Si vacancy near the SiO2/4H-SiC(11-20) interface, in 4H-SiC, 6.8 Å from interface 1, site coordinated by 4 C by r²SCAN (remark: one site in one model; the defect moves or rebonds away from this site; the same calculation in HSE06 missed its lab check) → effective U for charge state +1 0.91 eV, effective U for charge state 0 -0.52 eV, effective U for charge state -1 0.89 eV
Mo(211) slab, initially bare, with Br surface coverage of 16.5 atoms per square nanometre, surface unit cell of 0.97 nm² by rev-vdW-DF2//r2SCAN+rVV10 (remark: a rebuilt layer, which a real surface needn't reach; r2SCAN+rVV10 missed its lab check on level shifts; r2SCAN+rVV10's magnetism here may be an artefact) → WF 5.53 eV, work function shift with respect to the unmodified surface 1.18 eV